First-principles data

Mg2Hg2SSe3 in P3m1; PET-MAD-S 1.6 (machine-learned potential); elastic constant C<sub>44</sub>: 14.42 GPa; isotropic Poisson ratio (VRH): 0.348; aggregate compressional wave velocity V<sub>P</sub>: 3.573 km/s; isotropic aggregate V<sub>S</sub>: 1.724 km/s; Debye temperature from elastic constants: 192.0 K
Ti2Si5C7 in R3m, -2.25% biaxial strain in the (0001) plane; MACE-MPA-0 (machine-learned potential); energy difference ΔE with respect to the unstrained lattice: 15.77 meV/atom; mean biaxial stress (tension positive): -10.07 GPa
NbCoSe<sub>2</sub> in P-4m2, #115, (001) biaxial strain, ε<sub>∥</sub> = +3.6%, ε<sub>⊥</sub> = 0; vdW-DF-cx; net spin moment: 0.1 μB per atom
Ba<sub>2</sub>TiRuO<sub>6</sub> in P4/mmm, #123; PBEsol; elastic constant C<sub>33</sub>: 329.1 GPa; elastic constant C<sub>44</sub>: 109.0 GPa; isotropic Poisson ratio (VRH): 0.267; aggregate compressional wave velocity V<sub>P</sub>: 6.826 km/s; isotropic aggregate V<sub>S</sub>: 3.848 km/s; Debye temperature from elastic constants: 549.8 K
NbAuAl in P63/mmc; MS1; ΔH<sub>f</sub>: -0.4 eV/atom
Mg<sub>8</sub>SeTe<sub>7</sub> in Pmm2, #25, under uniaxial strain of +3% in the [010] direction; r2SCAN; volume per atom: 33 Å3/atom
Ir<sub>3</sub>Te<sub>2</sub> in R32, #155; HSE06; computed electronic band gap: 0.0 eV
NbRuMo<sub>4</sub> in Cmmm, #65; r2SCAN; density: 10.21 g/cc; avg. NN distance r<sub>NN</sub>: 2.708 Å; lattice constant a: 4.458 Å; cell parameter along the b axis: 9.467 Å; cell parameter along the c axis: 4.454 Å; mean Ru-site bond distance (CN = 8): 2.752 Å